B2GP-PLYP-D3(BJ)//ωB97X-D3(BJ) run on the gas-phase dissociative ionization e⁻ + CBrI2 → CI2 + Br⁺ + 2 e⁻ (remark: not checked against measurements) finished: reaction threshold energy from thermochemistry at 0 K = 14.19 eV
LAK on r2SCAN geometries run on amorphous InGaZnO4 of low density (4.75 g/cm³), O atom (bonded to 1 In and 2 Ga; 3.30 Å from the defect) at interstitial H (charge -1; as a hydroxyl; nearest metals Ga at 2.5 Å, Zn at 2.5 Å, Ga at 2.9 Å, Zn at 2.9 Å and Zn at 3.2 Å) (remark: such values missed their lab check; a learned potential made the glass; metals trap two of the electrons, and in HSE06 such forms are almost never as stable as charge +1; includes a lasting rearrangement of the glass) finished: nuclear quadrupole coupling constant C_Q of ¹⁷O = 5.85 MHz
RPBE//r2SCAN+rVV10 run on clean Cu(111), reaction OctPO3H2 → C8H18O3P* + H* (by O-H scission; OctPO3H2 = octylphosphonic acid), 1.48 nm² of surface per supercell (remark: r2SCAN+rVV10 missed its lab check on barriers; crowded by its periodic images) finished: activation barrier from the adsorbed state = 1.01 eV, transition-state level, with the zero of energy at the separated reactants = 1.55 eV
optB88-vdW//r2SCAN+rVV10 run on bare TiN(100), reaction MoCp2H2 → MoH2(C5H5)* + C5H5* (MoCp2H2 = bis(cyclopentadienyl)dihydridomolybdenum), 1.16 nm² cell (remark: r2SCAN+rVV10 missed its lab check on barriers; a higher saddle may lie on the way; crowded by its periodic images; the adsorbed molecule has a nearly broken bond) finished: activation barrier from the adsorbed state = 0.07 eV
DD-RSH-CAM run on hexagonal CdS, Ru-for-Cd substitution (Ru_Cd) finished: shortest Ru–S separation, defect charge +2 = 2.23 Å, off-centre displacement of the Ru atom at charge +2 = 0.02 Å, shortest Ru–S separation, defect charge 0 = 2.47 Å, off-centre displacement of the Ru atom at charge 0 = 0.02 Å
LAK on r2SCAN geometries run on amorphous In-Zn oxide (In:Zn = 1:1), Zn atom (neighbours O at 1.93, 1.97 and 2.20 Å; H at 1.59 Å; nearest metal Zn at 2.78 Å; 1.59 Å from the defect) at an O vacancy holding one H (charge -1; as H on metal; the missing O was bonded to 2 In and 1 Zn; nearest metals In at 1.6 Å, In at 1.8 Å, Zn at 2.3 Å, In at 3.2 Å and In at 3.3 Å) (remark: such values missed their lab check; a learned potential made the glass; the structure isn't a minimum in HSE06; it may ionize in a larger cell; metals trap two of the electrons, and in HSE06 such forms are almost never as stable as charge +1) finished: ⁶⁷Zn quadrupolar coupling constant C_Q = 34.0 MHz, quadrupole asymmetry parameter η = 0.48
PBEsol ΔSCF on r2SCAN+rVV10 geometries run on (2×1)-reconstructed Si0.5Ge0.5(100) with each dimer atom capped by a single H, C atom (in C2H2F3O2; bonded to H, 2 O and C) of reacted CF3COOH (turned into C2H2F3O2 (with H from the slab, on Si)), θ = 0.82 nm⁻² (remark: not checked against measurements; one random arrangement of the alloy; other products may be lower) finished: C 1s core-level shift (CLS) from the line of C with bonds to 2 O and to C in gas-phase CF3COOH = -3.17 eV
rev-vdW-DF2 run on cyclo[CH2CHCHCHCHCH] adsorbed on Al-terminated γ-TiAl(110) finished: shortest interfacial C–Al bond, adsorbate C to surface Al = 2.24 Å, longest C–C bond in the adsorbed species = 1.52 Å
r2SCAN run on alpha-quartz SiO2 (P3221), N on O's site next to S on O's site, charge 0, C1 symmetry, atom: the defect's N, with 2 Si as neighbours finished: maximum eigenvalue of the atom's 3×3 on-site Hessian block (all other atoms frozen) = 52.5 eV/Å², self-force constant along the middle principal axis with the rest of the lattice frozen = 11.1 eV/Å², on-site force constant along the softest direction (all other atoms fixed) = 5.29 eV/Å²
r2SCAN run on cubic Pt (Fm-3m, No. 225), 1/6[11-2](111) slip, in-plane biaxial strain of −2% (negative = compressive) (remark: not checked against measurements; the energy rises all the way to the end) finished: unstable stacking fault energy γ_usf with relaxation only normal to the slip plane = 242 mJ/m², position of the unstable stacking fault as a fraction of the slip vector (normal relaxation only) = 1
r2SCAN run on Si substituting for Mo at the coincidence interface of tetragonal MoSi2(110) with β-Si3N4(0001), substituting on the most open Mo site, one antisite atom per 0.53 nm², matched at 3:1 surface cells, rotated by 29.9°, Si3N4 strained by 3.1% and 2.8% (remark: not checked against measurements; an idealized interface, with no sites tried inside the Si3N4; the two sides sheared, so it depends on the coverage) finished: impurity segregation energy with respect to a substitutional lattice site in bulk MoSi2 (negative if bound) = -4.67 eV
PBE0-D3(BJ)//ωB97X-D3(BJ) run on gas-phase dissociative ionization e⁻ + Si(allyl)Me3 → Si(allyl)Me2 + CH3⁺ + 2 e⁻ (remark: not checked against measurements) finished: reaction threshold energy from thermochemistry at 0 K = 13.62 eV
BEEF-vdW on rescaled rev-vdW-DF2 geometries run on single O_Rh defect on a site 0.7 Å under the stepped (211) surface of Rh, O does not stay on-site when relaxed (remark: the same calculation in rev-vdW-DF2 missed its lab check on pure metals; metastable, as the impurity lies lower away from the site) finished: substitutional formation energy E_f (μ_O from gaseous H2O minus H2, μ_Rh from bulk solid Rh) = 1.74 eV, energy change on moving the impurity to this site from an equivalent site 4.5 Å below the surface = -1.87 eV
scalar-relativistic Hartree-Fock run on isolated neutral Sr–Y atom pair, lowest-energy state found, zero impact parameter, as a function of c.m. collision energy (remark: not checked against measurements) finished: r_min at 1 eV = 2.690 Å, r_min at 3 eV = 2.342 Å, r_min at 10 eV = 1.911 Å, r_min at 30 eV = 1.557 Å, r_min at 100 eV = 1.205 Å, r_min at 300 eV = 0.913 Å
r2SCAN-D4//ωB97X-D3(BJ) run on the gas-phase insertion GeCl4 + SiF2 → GeCl3SiClF2 (remark: the same calculation in ωB97M-V missed its lab check on activation energies) finished: 298 K activation enthalpy for the singlet channel measured from the separated-reactant asymptote = 26.8 kJ mol⁻¹
scalar-relativistic r2SCAN run on isolated neutral N–Mg atom pair, lowest-energy state found, separate α and β spatial orbitals finished: 2M_S at R = 0.7 Å = 1, 2M_S at R = 0.8 Å = 1, 2M_S at R = 0.9 Å = 1, 2M_S at R = 1 Å = 1, 2M_S at R = 1.1 Å = 1, 2M_S at R = 1.2 Å = 1
transition-state theory on HSE06-D3(BJ)//r2SCAN+rVV10 (no better than guessing on published processes) run on Si(100)-(2×1):H with one H per dimer atom versus amorphous SiO2 with 4.1 OH nm⁻², initial uptake of tricarbonyl(trimethylenemethane)ruthenium after the inhibitor acetic acid (100 Pa; a layer with a one-molecule gap in each cell wherever it stays), p_precursor = 10 Pa (remark: r2SCAN+rVV10 missed its lab check on sticking probabilities; first steps on ideal surfaces, not a film's selectivity; one patch of a glass that a learned potential made; the reference surface relaxed to a lower form; the slab has a lower form; this approach missed its lab check on selectivity; uptake on H-terminated Si is rough) finished: decadic logarithm of the rate of uptake on H-terminated Si normalised to that on SiO2 (150 °C) = -1.5
transition-state theory with Eckart tunneling on r2SCAN-D4//ωB97X-D3(BJ) run on gas-phase reaction between MoO2Br2 and Si2H6 yielding the addition product MoO(SiH3O)(SiH3)Br2 (remark: not checked against measurements; may be far slower at low pressure) finished: log₁₀ of the rate coefficient in cm³ molecule⁻¹ s⁻¹ at 100 °C in the high-pressure limit = -34.9, log₁₀ of the rate coefficient in cm³ molecule⁻¹ s⁻¹ at 200 °C in the high-pressure limit = -30.7, log₁₀ of the rate coefficient in cm³ molecule⁻¹ s⁻¹ at 300 °C in the high-pressure limit = -28.0, log₁₀ of the rate coefficient in cm³ molecule⁻¹ s⁻¹ at 400 °C in the high-pressure limit = -26.0
HSE06 on r2SCAN+rVV10 geometries run on AbA BcB-stacked Janus bilayer WSSe (S-W-Se/Se-W-S), site order: bottom to top, uppercase = anion (remark: not checked against measurements) finished: energy separation of the two uppermost valence bands at the K point = 41 meV, change in average atomic-site electrostatic potential from the bottom layer to the top layer = -32.0 mV
ωB97M-V//ωB97X-D3(BJ) run on gas-phase dissociation GeF4(NCMe) → GeF3(NCMe) + F, NCMe: acetonitrile (remark: not checked against measurements) finished: bond strength (BDE, 0 K) = 5.17 eV
HSE06+rVV10 on r2SCAN+rVV10 geometries run on lone iridium atom on a free-standing one-layer 1H-WSe2 membrane with a small pore of two neighbouring missing Se columns (remark: the same calculation in r2SCAN+rVV10 missed its lab check; the top is a crossing of two electronic states) finished: energy at the penetration transition state, referenced to the free atom = -6.15 eV, ΔETS for passing through the sheet (ref. adatom on pristine sheet) = -3.64 eV
PBEsol run on cubic Al (Fm-3m, No. 225), Ga_Al at the 1/2⟨110⟩ edge dislocation, 1/2⟨110⟩(111) slip system, dislocation line along ⟨112⟩, one defect every 9.8 Å along the dislocation finished: bulk value of the shortest Ga bond length = 2.85 Å, Lowdin charge of Ga, bulk = -0.24 e
r2SCAN on r2SCAN+rVV10 geometries run on 180° domain wall on (010) in polar orthorhombic (Pca21) Zr0.929Si0.071O2, tetragonal pattern flipped at the wall, polar layers unshifted, local structure as in the Pbca phase, one random solid-solution snapshot, N = 168 sites (remark: not checked against measurements) finished: DW energy = 56 mJ/m²
r2SCAN run on amorphous In-Ga oxide (In:Ga = 1:1), In atom (bonded to 6 O; 3.26 Å from the defect) at an O vacancy (charge +2; the missing O was bonded to 2 In and 1 Ga; nearest metals In at 2.1 Å, Ga at 2.5 Å, In at 2.6 Å, In at 3.2 Å and In at 3.3 Å) (remark: not checked against measurements; a learned potential made the glass; includes a lasting rearrangement of the glass; without the cell's charged background, about 0.2 eV higher per unit of positive charge; with the core hole its sign may differ) finished: initial-state In 1s binding energy relative to the average for indium in the defect-free film = 0.17 eV, initial-state indium 1s core-electron binding energy minus that of the same atom without the defect = 0.31 eV
PBE0-D3(BJ)//ωB97X-D3(BJ) run on gas-phase dissociative ionization e⁻ + SbH2(NEtMe) → SbH2 + NEtMe⁺ (rearranged) + 2 e⁻ (remark: not checked against measurements) finished: reaction threshold energy from thermochemistry at 0 K = 7.18 eV
scalar-relativistic r2SCAN run on isolated neutral Mn–Pb atom pair, lowest electronic state found, classical scattering, repulsive part of the potential, Mn projectile on a stationary Pb target, lab-frame energy (remark: not checked against measurements) finished: nuclear stopping cross section at 127 eV = 205 eV Å², nuclear stopping cross section at 380 eV = 381 eV Å², nuclear stopping cross section at 1265 eV = 694 eV Å², nuclear stopping cross section at 3795 eV = 1140 eV Å²
r2SCAN + Boltzmann transport with a constant mean free path run on HfGe2 (Cmcm), r2SCAN structure, axes c < a < b (remark: this method missed its lab check; so anisotropic that a polycrystal's value can lie far from the mean) finished: weak-field ordinary Hall coefficient at 295 K with the magnetic field along the a axis = -26.7 ×10⁻¹⁰ m³/C, 295 K ordinary Hall coeff. (low field, B along b, − for electrons, + for holes) = -7.70 ×10⁻¹⁰ m³/C, ordinary part of the weak-field Hall coefficient at 295 K for H//c (RH < 0 if electron-like) = -27.3 ×10⁻¹⁰ m³/C, 295 K ordinary Hall coeff. (low field, avg. over directions, − for electrons, + for holes) = -20.6 ×10⁻¹⁰ m³/C
rev-vdW-DF2 with spin-orbit coupling run on a 4-layer stack of WS2 in AbA BcB CaC AcA stacking, sites lettered from the bottom, anions in capitals (remark: not checked against measurements) finished: fraction of the CBM probability density in layer 1 from the bottom = 36 %, fraction of the CBM probability density in layer 2 from the bottom = 41 %, fraction of the CBM probability density in layer 3 from the bottom = 20 %, fraction of the CBM probability density in layer 4 from the bottom = 3 %
PBE0-D3(BJ)//ωB97X-D3(BJ) run on gaseous Si(CH2Ph)Cl3, name: (benzyl)trichlorosilane (remark: this method's mean absolute error is over its lab check's limit) finished: AEA = 0.52 eV
r2SCAN run on 4H-SiC, Se-for-C substitution (Se_C), 4H polytype, C(h) site, q = 0 finished: Se off-centering distance d_off = 0.12 Å
RPBE//r2SCAN+rVV10 run on β-Si3N4(0001) with 6.0 NH2 and 6.0 NH per nm², etch step (*N)Si(OH)3 + H2O(g) → *NH + Si(OH)4(g) (H2O breaking the last Si-N back bond; once the site has reacted with 2 H2O), 1.50 nm² cell (remark: r2SCAN+rVV10 missed its lab check on barriers) finished: activation energy from the adsorbed state = 1.81 eV, relative energy of the transition state, with the separated reactants as zero = 1.66 eV, reverse activation barrier relative to the adsorbed products = 2.72 eV
r2SCAN on r2SCAN+rVV10 geometries run on (010) β-Ga2O3 hydroxylated to 5.8 bridging and 5.8 terminal OH/nm², C atom (in C3H9Si; bonded to 3 H and Si; one of 3 alike) of the adsorbed product of the step O-H* + SiMe3(NMe2) → O-SiMe3* + HNMe2, θ = 0.73 nm⁻² (remark: the product may have lower forms) finished: Bader atomic charge q(C) in the electronic ground state = -0.73 e, net Bader charge of the core-ionized carbon atom, core-hole charge included = -1.42 e, gain in QTAIM electron population of the adsorbate due to the core hole (exaggerates the charge transfer) = 0.09, spread of initial-state C 1s binding-energy shifts over like sites (maximum minus minimum) = 0.16 eV